First-principles data

Within RPBE on rescaled rev-vdW-DF2 geometries, subsurface interstitial B under the Si-terminated tetragonal WSi2(112) surface (1.2 B atoms/nm², most stable site up to 2.15 Å deep) (remark: the same calculation in rev-vdW-DF2 missed its lab check on pure metals; reference state: metastable, as a structure with a displaced host atom lies lower) is found to have an E − E(B on surface) of -0.53 eV.